DFT results

| Compound | System | observed | Theory | Ionization potential [eV] |
|---|---|---|---|---|
| (110)-oriented 3C-aluminium nitride surface | 9.3 Å thin film | AlN (P63mc): ionisation energy 9.5 eV (air-exposed epitaxial film, unchanged after sputter and anneal, synchrotron ARUPS) | HSE06@PBE | 6.63 |